First-principles data

LDA gives a neutral O monovacancy in La1 O3 Sc1 [P6̄m2, no. 187] (45-atom cell, from the pure elements) (remark: doubtful: it includes the strain energy of another functional's geometry) a defect formation energy of 5.68 eV.
MACE-MPA-0 (machine-learned potential) predicts that a neutral Se vacancy (site 1 of 2) in Zn2SSe [Pmc21] (32-atom cell, from the pure elements) has a defect formation energy of 3.36 eV.
PET-OMat-S (machine-learned potential) predicts that a neutral Cd-on-Ag antisite defect in Ag3 C6 Cd1 N6 Rb1 [P312, no. 149] (34-atom cell, from the pure elements) (remark: doubtful: it relaxed to a cell whose proportions differ from the given one's by over 8%) has a defect formation energy of 0.41 eV.
GGA-PBEsol gives a neutral Hf interstitial in Hf1 Pt3 Si4 Y2 [P4̄m2, no. 115] (30-atom cell, from the pure elements) a defect formation energy of 2.85 eV.
r²SCAN predicts that a neutral Zr monovacancy (3-fold site) in In1 N3 Zr4 [P6₃/mmc, no. 194] (48-atom cell, from the pure elements) has a defect formation energy of 3.10 eV.
optPBE-vdW gives a neutral Hf monovacancy (site 1 of 2) in Hf2 Mo3 N6 Ti1 [P1, no. 1] (36-atom cell, from the pure elements) (remark: doubtful: it includes the strain energy of another functional's geometry) a defect formation energy of 3.72 eV.
HSE gives a neutral Zn-on-Pd antisite defect (site 2 of 7) in As1 Pd14 Zn1 [Amm2, no. 38] (32-atom cell, from the pure elements) (remark: doubtful: it includes the strain energy of another functional's geometry) a defect formation energy of -1.71 eV.
r²SCAN gives a neutral Sb-on-In antisite defect (site 1 of 5) in Al2 In5 P4 Sb3 [Cm, no. 8] (42-atom cell, from the pure elements) a defect formation energy of 1.71 eV.